Calculated properties

Task: estimate the LAK result for ScPd5Sb (space group #123).
Answer: average DOS within approximately ±0.4 eV of the Fermi level 0.232 states/eV per atom

Task: estimate the HSE06 result for the neutral B_i defect in HfV2P (space group #63) (24-atom cell).
Answer: average DOS within approximately ±0.4 eV of the Fermi level 0.354 states/eV per atom

Task: estimate the r2SCAN result for MgRh2NiN (space group #123).
Answer: average DOS within approximately ±0.4 eV of the Fermi level 0.693 states/eV per atom

Q: What does HSE06 give for La2Au4Ga3Al (space group C222)?
A: The average DOS within approximately ±0.4 eV of the Fermi level is 0.406 states/eV per atom.

Task: estimate the rev-vdW-DF2 result for W3AgRh8 (space group #1) (far pair) (remark: doubtful: the average over energy may be far from the value at the Fermi level itself, and can even change the other way).
Answer: average DOS within approximately ±0.4 eV of the Fermi level 0.702 states/eV per atom

Q: What does r²SCAN+SOC give for HfNiGa (space group #189)?
A: The average DOS within approximately ±0.4 eV of the Fermi level is 0.360 states/eV per atom.

Q: What does PBEsol give for the neutral H_i defect in cubic Yb4As3 (28-atom cell)?
A: The average DOS within approximately ±0.4 eV of the Fermi level is 0.544 states/eV per atom.

Task: estimate the OFR2 result for W5Ta2Mo2 (space group Immm).
Answer: average DOS within approximately ±0.4 eV of the Fermi level 0.396 states/eV per atom